According to SevenNet-l3i5+D3(BJ) (machine-learned potential), Sb substituting for Se in WMoS2Se2 (space group P-6m2) (1 in 8) has a substitution energy E_sub of 1.46 eV.